## CdAl3N [Pm-3m, #221], on the lattice of CdSc3N
r2SCAN results
density of states within about 0.2 eV of the Fermi level: 0.573 states/eV per atom

## ordered SrTe0.25Se0.75 [R-3m, #166]
r2SCAN results
calculated band gap: 2.2 eV

## Sr2MnSO6 [Fm-3m, #225]
r²SCAN+rVV10 results
remark: not the ground state
largest spin moment on one atom: 4.301 μB

## AuPd [I41/amd, #141], on the lattice of PtPd
PBEsol results
resistivity times mean free path, ρλ (along c): 10.37 10⁻¹⁶ Ω m²

## Be2PbS3 [P-3m1, #164]
HSE06 results
density of states within about 0.2 eV of the Fermi level: 0.041 states/eV per atom

## Ta2NbW3 [Cmmm, #65]
r2SCAN results
electron-phonon coupling constant λ: 0.437
electrons' mean free path at 300 K: 10.03 nm

## Ce2Ru2Zn [Immm]
HSE06 results
calculated band gap: 0.0 eV

## ordered CuIn0.5Al0.5Te2 [I-4, #82]
optB88-vdW results
hole mass (harmonic mean over directions): 0.140 m_e

## HfNbRuZn [I4/mmm]
HISS results
density of states within about 0.2 eV of the Fermi level: 0.453 states/eV per atom

## Li2BiSbSe4 [P2/m, #10]
r2SCAN results
lowest optical phonon at the zone centre (negative if imaginary): -45.96 cm⁻¹

## ReCoB2 [Amm2]
PBEsol results
density of states within about 0.2 eV of the Fermi level: 0.553 states/eV per atom
mean Fermi velocity: 2.851 10⁵ m/s
shear modulus (Hill average): 140.4 GPa
Young's modulus (Hill average): 371.1 GPa
Poisson's ratio (Hill average): 0.321
longitudinal speed of sound in a polycrystal: 6.526 km/s

## Ag3Co [I4/mmm, #139]
LDA results
remark: not the ground state; doubtful: differences from other cells or methods may come from unequal k-meshes, smearings or other settings
lowest optical phonon at the zone centre (negative if imaginary): 138.7 cm⁻¹